r2SCAN+rVV10 predicts that α-La2S3 has an electron occupation of the 5d subshell per lanthanum atom of 1.8, an electron occupation of the 4f subshell per lanthanum atom of 0.2, a centroid of the occupied La 4f PDOS (E_VBM = 0) of -1.34 eV, an electron occupation of the 3p subshell per sulfur atom of 4.7 and a centroid of the occupied S 3p PDOS (E_VBM = 0) of -1.80 eV.
r2SCAN predicts that LaNiAl4Ge2 (R-3m) has an electron occupation of the 3p subshell per aluminum atom of 2.0, a band center ε_3p − E_F of occupied Al states of -3.71 eV, an electron occupation of the 4s subshell per germanium atom of 1.3, a band center ε_4s − E_F of occupied Ge states of -8.58 eV, an electron occupation of the 4p subshell per germanium atom of 3.1 and a band center ε_4p − E_F of occupied Ge states of -2.63 eV.
r2SCAN+rVV10 gives Rb2KGeBr5 (Cmc2_1) an electron occupation of the 4p subshell per rubidium atom of 6.0, a centroid of the occupied Rb 4p PDOS (E_VBM = 0) of -10.48 eV, an electron occupation of the 3p subshell per potassium atom of 6.0, a centroid of the occupied K 3p PDOS (E_VBM = 0) of -13.24 eV, an electron occupation of the 4s subshell per germanium atom of 1.9 and a centroid of the occupied Ge 4s PDOS (E_VBM = 0) of -6.66 eV.
r2SCAN gives Pr4O4(AsO4)Br (P4_2/m) an electron occupation of the 5d subshell per praseodymium atom of 1.2, a centroid of the occupied Pr 5d PDOS (E_VBM = 0) of -1.79 eV, an electron occupation of the 4s subshell per arsenic atom of 0.5, a centroid of the occupied As 4s PDOS (E_VBM = 0) of -8.18 eV, an electron occupation of the 4p subshell per arsenic atom of 1.2 and a centroid of the occupied As 4p PDOS (E_VBM = 0) of -4.79 eV.
r2SCAN+rVV10 predicts that Rb2AcBiSe4 (P2/m) has an electron occupation of the 5f subshell per actinium atom of 0.5, a centroid of the occupied Ac 5f PDOS (E_VBM = 0) of -2.26 eV, an electron occupation of the 4p subshell per selenium atom of 4.8 and a centroid of the occupied Se 4p PDOS (E_VBM = 0) of -1.10 eV.
r2SCAN gives Y4Rh4Ga (C2/m) an electron occupation of the 4p subshell per gallium atom of 2.1 and a band center ε_4p − E_F of occupied Ga states of -3.18 eV.
r2SCAN+U predicts that EuMn(CO3)2 (R-3) has an electron occupation of the 2p subshell per carbon atom of 1.4, a centroid of the occupied C 2p PDOS (E_VBM = 0) of -10.26 eV, an electron occupation of the 2p subshell per oxygen atom of 4.4 and a centroid of the occupied O 2p PDOS (E_VBM = 0) of -7.10 eV.
r2SCAN gives VNiRuRh (Pmmm) an electron occupation of the 3d subshell per vanadium atom of 3.8, a band center ε_3d − E_F of occupied V states of -2.55 eV, an electron occupation of the 3d subshell per nickel atom of 8.7, a band center ε_3d − E_F of occupied Ni states of -2.27 eV, an electron occupation of the 4d subshell per ruthenium atom of 7.3 and a band center ε_4d − E_F of occupied Ru states of -2.99 eV.
r2SCAN predicts that La2PdAl (R3m) has an electron occupation of the 5d subshell per lanthanum atom of 2.4, a band center ε_5d − E_F of occupied La states of -1.70 eV, an electron occupation of the 4f subshell per lanthanum atom of 0.2, a band center ε_4f − E_F of occupied La states of -1.28 eV, an electron occupation of the 4d subshell per palladium atom of 9.2 and a band center ε_4d − E_F of occupied Pd states of -3.39 eV.
r2SCAN gives GaAlSn (F-43m) an electron occupation of the 5s subshell per tin atom of 1.4, a band center ε_5s − E_F of occupied Sn states of -7.09 eV, an electron occupation of the 5p subshell per tin atom of 2.4 and a band center ε_5p − E_F of occupied Sn states of -3.27 eV.
r2SCAN+rVV10 predicts that Sr12Bi4PN3 (Im-3m) has an electron occupation of the 2p subshell per nitrogen atom of 4.9 and a centroid of the occupied N 2p PDOS (E_VBM = 0) of -1.51 eV.
r2SCAN predicts that EuCo2Si2 (I4/mmm) has an electron occupation of the 3p subshell per silicon atom of 2.8 and a band center ε_3p − E_F of occupied Si states of -3.43 eV.